DFT results

Q: What does r²SCAN+rVV10 with HSE06 band edges give for a vertical ZrSeS/WSTe heterostructure of monolayers (remark: unreliable, as it has next to no gap)?
A: The conduction band step from WSTe to ZrSeS is -1.386 eV.

Q: What does r²SCAN+rVV10 with HSE06 band edges give for a vertical W₀.₂₅Mo₀.₇₅S₂/WSe₂ heterostructure of monolayers?
A: The conduction band step from WSe2 to W0.25Mo0.75S2 is -0.557 eV.

Q: What does r²SCAN+rVV10 with HSE06 band edges give for a vertical PtS₂/PtSe₂ heterostructure of monolayers?
A: The conduction band step from PtSe₂ to PtS₂ is -0.110 eV.

Task: estimate the r²SCAN+rVV10 with HSE06 band edges result for a vertical CdI₂/BiI₃ heterostructure of monolayers.
Answer: conduction band step from BiI₃ to CdI₂ 1.095 eV

Task: estimate the r²SCAN+rVV10 with HSE06 band edges result for MoTeS on ZrSe2.
Answer: conduction band step from ZrSe₂ to MoTeS 0.173 eV

Q: What does r²SCAN+rVV10 with HSE06 band edges give for a vertical W₀.₂₅Mo₀.₇₅Te₂/MoTeSe heterostructure of monolayers?
A: The conduction band step from MoTeSe to W0.25Mo0.75Te2 is 0.429 eV.

Q: What does r²SCAN+rVV10 with HSE06 band edges give for a vertical InSe/CdPSe₃ heterostructure of monolayers?
A: The conduction band step from CdPSe₃ to InSe is -0.203 eV.

Task: estimate the r²SCAN+rVV10 with HSE06 band edges result for a vertical W₀.₅Mo₀.₅Se₂/MoSSe heterostructure of monolayers.
Answer: conduction band step from MoSSe to W0.5Mo0.5Se2 -0.019 eV

Q: What does r²SCAN+rVV10 with HSE06 band edges give for Mo0.75W0.25Te2 on HfS2 (remark: unreliable, as it has next to no gap)?
A: The conduction band step from HfS₂ to Mo₀.₇₅W₀.₂₅Te₂ is 1.085 eV.

Q: What does r²SCAN+rVV10 with HSE06 band edges give for a vertical PtS₂/W₀.₂₅Mo₀.₇₅Se₂ heterostructure of monolayers?
A: The conduction band step from W0.25Mo0.75Se2 to PtS2 is -0.438 eV.

Task: estimate the r²SCAN+rVV10 with HSE06 band edges result for a vertical WSeTe/MgAl₂Se₄ heterostructure of monolayers.
Answer: conduction band step from MgAl₂Se₄ to WSeTe 0.100 eV

Task: estimate the r²SCAN+rVV10 with HSE06 band edges result for Mo0.75W0.25Te2 on MoSTe.
Answer: conduction band step from MoSTe to Mo₀.₇₅W₀.₂₅Te₂ -0.381 eV

Q: What does r²SCAN+rVV10 with HSE06 band edges give for GaSe on Mo0.25W0.75Se2?
A: The conduction band step from Mo₀.₂₅W₀.₇₅Se₂ to GaSe is 0.238 eV.

Q: What does r²SCAN+rVV10 with HSE06 band edges give for SnS on Cu2WS4?
A: The conduction band step from Cu₂WS₄ to SnS is 0.783 eV.

Task: estimate the r²SCAN+rVV10 with HSE06 band edges result for MoSSe on antimonene.
Answer: conduction band step from antimonene to MoSSe -0.224 eV

Q: What does r²SCAN+rVV10 with HSE06 band edges give for WSe2 on ZrNI?
A: The conduction band step from ZrNI to WSe₂ is 0.702 eV.

Q: What does r²SCAN+rVV10 with HSE06 band edges give for a vertical W₀.₇₅Mo₀.₂₅Se₂/WTeS heterostructure of monolayers?
A: The conduction band step from WTeS to W0.75Mo0.25Se2 is 0.764 eV.

Task: estimate the r²SCAN+rVV10 with HSE06 band edges result for a vertical PdSe₂/PtS₂ heterostructure of monolayers.
Answer: conduction band step from PtS₂ to PdSe₂ 0.452 eV

Task: estimate the r²SCAN+rVV10 with HSE06 band edges result for a vertical WTe₂/PtS₂ heterostructure of monolayers.
Answer: conduction band step from PtS₂ to WTe₂ 0.536 eV

Task: estimate the r²SCAN+rVV10 with HSE06 band edges result for a vertical HfSSe/PtTeSe heterostructure of monolayers.
Answer: conduction band step from PtTeSe to HfSSe -0.265 eV

Q: What does r²SCAN+rVV10 with HSE06 band edges give for a vertical WS₂/ZrS₂ heterostructure of monolayers?
A: The conduction band step from ZrS₂ to WS₂ is 1.185 eV.

Q: What does r²SCAN+rVV10 with HSE06 band edges give for a vertical PtTe₂/W₀.₂₅Mo₀.₇₅Se₂ heterostructure of monolayers?
A: The conduction band step from W0.25Mo0.75Se2 to PtTe2 is -0.155 eV.

Task: estimate the r²SCAN+rVV10 with HSE06 band edges result for MoTe2 on SnSe.
Answer: conduction band step from SnSe to MoTe₂ -0.501 eV

Q: What does r²SCAN+rVV10 with HSE06 band edges give for a vertical HfSeS/HfSSe heterostructure of monolayers?
A: The conduction band step from HfSSe to HfSeS is 0.064 eV.

Task: estimate the r²SCAN+rVV10 with HSE06 band edges result for a vertical PdSe₂/HfSe₂ heterostructure of monolayers.
Answer: conduction band step from HfSe₂ to PdSe₂ 1.011 eV

Q: What does r²SCAN+rVV10 with HSE06 band edges give for a vertical WTeSe/W₀.₅Mo₀.₅Se₂ heterostructure of monolayers?
A: The conduction band step from W0.5Mo0.5Se2 to WTeSe is -0.221 eV.

Q: What does r²SCAN+rVV10 with HSE06 band edges give for a vertical In2Se3-oct/MoS₂ heterostructure of monolayers?
A: The conduction band step from MoS₂ to In₂Se₃-oct is -1.136 eV.

Q: What does r²SCAN+rVV10 with HSE06 band edges give for a vertical Cu₂WS₄/WTe₂ heterostructure of monolayers?
A: The conduction band step from WTe₂ to Cu₂WS₄ is -0.206 eV.

Task: estimate the r²SCAN+rVV10 with HSE06 band edges result for HfSe3 on ZrS2.
Answer: conduction band step from ZrS₂ to HfSe₃ 0.326 eV

Task: estimate the r²SCAN+rVV10 with HSE06 band edges result for a vertical SnSe₂/SnS heterostructure of monolayers (remark: unreliable, as it has next to no gap).
Answer: conduction band step from SnS to SnSe₂ -1.491 eV

Q: What does r²SCAN+rVV10 with HSE06 band edges give for a vertical HfSeS/W₀.₇₅Mo₀.₂₅Se₂ heterostructure of monolayers?
A: The conduction band step from W0.75Mo0.25Se2 to HfSeS is -1.096 eV.

Q: What does r²SCAN+rVV10 with HSE06 band edges give for a vertical CdPSe₃/ZrNI heterostructure of monolayers?
A: The conduction band step from ZrNI to CdPSe₃ is 0.344 eV.